DFT results

tetragonal Cs2GeHgSe4 (I-42m), uniaxial [110] strain of -2.4%; PET-OMAD-S (machine-learned potential); total energy per atom referenced to zero strain: 0.811 meV per atom; uniaxial stress (+ tensile, − compressive): -0.310 GPa
rhombohedral Ge5SSe2Te2 (R3m), -1% isotropic strain within the (0001) plane; PET-OMat-S (machine-learned potential); total energy per atom referenced to zero strain: 0.980 meV per atom; average of the two in-plane principal stresses (tension taken as positive): -0.626 GPa
tetragonal SSe3Zn4 (I-42m), uniaxial [001] strain of +2%; PET-MAD-S 1.6+D3(BJ) (machine-learned potential); total energy per atom referenced to zero strain: 1.466 meV per atom; uniaxial stress (+ tensile, − compressive): 1.116 GPa
rhombohedral AsB4N2P (R3m), uniaxial [0001] strain of -1%; PET-MAD-S 1.6 (machine-learned potential); total energy per atom referenced to zero strain: 1.649 meV per atom; uniaxial stress (+ tensile, − compressive): -5.827 GPa
silicon-III, uniaxial [001] strain of -1.5%; SG4; total energy per atom referenced to zero strain: 2.178 meV per atom; uniaxial stress (+ tensile, − compressive): -2.469 GPa
orthorhombic yttrium oxyorthogermanate (Cmc21), +2% isotropic strain within the (001) plane; SevenNet-l3i5 (machine-learned potential); total energy per atom referenced to zero strain: 7.069 meV per atom; average of the two in-plane principal stresses (tension taken as positive): 3.882 GPa
orthorhombic aluminum tetraoxycarbide (Cmc21), +1% isotropic strain within the (001) plane; DFT-LDA; total energy per atom referenced to zero strain: 1.849 meV per atom; average of the two in-plane principal stresses (tension taken as positive): 2.439 GPa
cubic Al2CNSc6 (Fm-3m), uniaxial [111] strain of -1.2%; PET-OMAD-S (machine-learned potential); total energy per atom referenced to zero strain: 1.499 meV per atom; uniaxial stress (+ tensile, − compressive): -2.336 GPa
rhombohedral antimony telluride (R-3m), uniaxial [1-100] strain of +0.8%; MACE-MPA-0+D3(BJ) (machine-learned potential); total energy per atom referenced to zero strain: 0.223 meV per atom; uniaxial stress (+ tensile, − compressive): 0.285 GPa
ZnO (P63mc), -0.5% biaxial strain in the (11-20) plane; r²SCAN+D4; total energy per atom referenced to zero strain: 0.338 meV per atom; average of the two in-plane principal stresses (tension taken as positive): -0.924 GPa
rhombohedral Ta4W (R-3m), uniaxial [11-20] strain of -3%; r2SCAN meta-GGA (remark: doubtful); total energy per atom referenced to zero strain: 8.936 meV per atom
monoclinic sulfur trioxide (P21/c), +1.5% isotropic strain within the (001) plane; r²SCAN+rVV10; total energy per atom referenced to zero strain: 0.918 meV per atom; average of the two in-plane principal stresses (tension taken as positive): 0.731 GPa